{"formula": "Bi2CrS4", "sg": "P63/mmc", "xc": "r²SCAN+rVV10", "ρ_calc [g/cm^3]": 6.02, "ΔE vs. competing phases [meV/atom]": 167, "crystal binding energy relative to isolated atoms [eV per atom]": 3.51, "N(EF) [per eV per atom]": 0.23}
{"formula": "InMo3N5", "sg": "Amm2", "xc": "r²SCAN", "ρ_calc [g/cm^3]": 7.18, "ΔE vs. competing phases [meV/atom]": 146, "crystal binding energy relative to isolated atoms [eV per atom]": 5.12, "N(EF) [per eV per atom]": 0.29}
{"formula": "SrLa3SbSe4", "sg": "P-1", "xc": "r²SCAN", "ρ_calc [g/cm^3]": 5.04, "ΔE vs. competing phases [meV/atom]": 88, "crystal binding energy relative to isolated atoms [eV per atom]": 5.01}
{"formula": "CaY2Te4", "sg": "C2/m", "xc": "r²SCAN+rVV10", "ρ_calc [g/cm^3]": 5.02, "ΔE vs. competing phases [meV/atom]": 3, "crystal binding energy relative to isolated atoms [eV per atom]": 4.74}
{"formula": "Mo3O5", "sg": "C2/c", "xc": "r²SCAN+U", "ρ_calc [g/cm^3]": 6.25, "ΔE vs. competing phases [meV/atom]": 62}
{"formula": "Co2ClF3", "sg": "C2/m", "xc": "r²SCAN+U+rVV10", "ρ_calc [g/cm^3]": 4.10, "ΔE vs. competing phases [meV/atom]": 29}
{"formula": "Nb3N5", "sg": "Pnma", "case": "spin-paired calculation", "xc": "r²SCAN", "ρ_calc [g/cm^3]": 5.72, "crystal binding energy relative to isolated atoms [eV per atom]": 6.36}
{"formula": "La2ScN3", "sg": "Cm", "xc": "r²SCAN", "ρ_calc [g/cm^3]": 6.19, "ΔE vs. competing phases [meV/atom]": 71, "crystal binding energy relative to isolated atoms [eV per atom]": 6.05}
{"formula": "Rh2RuTe6", "sg": "C2/m", "xc": "r²SCAN+rVV10", "ρ_calc [g/cm^3]": 8.44, "ΔE vs. competing phases [meV/atom]": 3, "crystal binding energy relative to isolated atoms [eV per atom]": 4.16, "N(EF) [per eV per atom]": 0.13}
{"formula": "CuAsTeSe", "sg": "P3m1", "xc": "r²SCAN+rVV10", "ρ_calc [g/cm^3]": 6.20, "ΔE vs. competing phases [meV/atom]": 96, "crystal binding energy relative to isolated atoms [eV per atom]": 3.12}
{"formula": "LuGa3O6", "sg": "C2/c", "xc": "r²SCAN", "ρ_calc [g/cm^3]": 6.95, "ΔE vs. competing phases [meV/atom]": 33, "crystal binding energy relative to isolated atoms [eV per atom]": 5.51}
{"formula": "Bi2NiHfO6", "sg": "R3", "xc": "r²SCAN+U+rVV10", "ρ_calc [g/cm^3]": 8.20, "ΔE vs. competing phases [meV/atom]": 110}
{"formula": "Ni2HfO5", "sg": "Pbam", "xc": "r²SCAN+U", "ρ_calc [g/cm^3]": 7.99, "ΔE vs. competing phases [meV/atom]": 82}
{"formula": "Y7Ge", "sg": "C2/m", "xc": "r²SCAN", "ρ_calc [g/cm^3]": 4.60, "ΔE vs. competing phases [meV/atom]": 87, "crystal binding energy relative to isolated atoms [eV per atom]": 4.31, "N(EF) [per eV per atom]": 0.60}
{"formula": "Be3B14", "sg": "R3m", "xc": "SCAN", "ρ_calc [g/cm^3]": 2.47, "N(EF) [per eV per atom]": 0.14}
{"formula": "Mg2MnWN4", "sg": "I4/mmm", "xc": "r²SCAN", "ρ_calc [g/cm^3]": 7.22, "ΔE vs. competing phases [meV/atom]": 200, "crystal binding energy relative to isolated atoms [eV per atom]": 4.99, "N(EF) [per eV per atom]": 0.13}
{"formula": "Ca3Zn2S5", "sg": "Pmn21", "xc": "r²SCAN", "ρ_calc [g/cm^3]": 3.13, "ΔE vs. competing phases [meV/atom]": 35, "crystal binding energy relative to isolated atoms [eV per atom]": 4.22}
{"formula": "SrScO", "sg": "P4/nmm", "xc": "r²SCAN", "ρ_calc [g/cm^3]": 4.04, "ΔE vs. competing phases [meV/atom]": 208, "crystal binding energy relative to isolated atoms [eV per atom]": 4.82, "N(EF) [per eV per atom]": 0.67}
{"formula": "Ca3O2", "sg": "Cmcm", "xc": "r²SCAN", "ρ_calc [g/cm^3]": 2.55, "ΔE vs. competing phases [meV/atom]": 46, "crystal binding energy relative to isolated atoms [eV per atom]": 4.92, "N(EF) [per eV per atom]": 0.20}
{"formula": "Cr3ZnN", "sg": "P-4m2", "xc": "r²SCAN", "ρ_calc [g/cm^3]": 6.24, "ΔE vs. competing phases [meV/atom]": 73, "crystal binding energy relative to isolated atoms [eV per atom]": 3.65, "N(EF) [per eV per atom]": 0.29}
{"formula": "PdSi6", "sg": "Pmm2", "xc": "r²SCAN", "ρ_calc [g/cm^3]": 3.38, "ΔE vs. competing phases [meV/atom]": 37, "crystal binding energy relative to isolated atoms [eV per atom]": 4.70, "N(EF) [per eV per atom]": 0.09}
{"formula": "Ta2O2N", "sg": "P1", "xc": "r²SCAN", "ρ_calc [g/cm^3]": 11.79, "ΔE vs. competing phases [meV/atom]": 55, "crystal binding energy relative to isolated atoms [eV per atom]": 7.51, "N(EF) [per eV per atom]": 0.07}
{"formula": "manganic oxide (Mn2O3)", "sg": "C2/c", "xc": "r²SCAN+U", "ρ_calc [g/cm^3]": 5.06, "ΔE vs. competing phases [meV/atom]": 42, "lab value": "Mn2O3 (phase not stated): density = 4.89 g/cm³ (298 K)"}
{"formula": "Cu6Sn", "sg": "P312", "xc": "r²SCAN", "ρ_calc [g/cm^3]": 8.69, "ΔE vs. competing phases [meV/atom]": 30, "crystal binding energy relative to isolated atoms [eV per atom]": 3.77, "N(EF) [per eV per atom]": 0.29}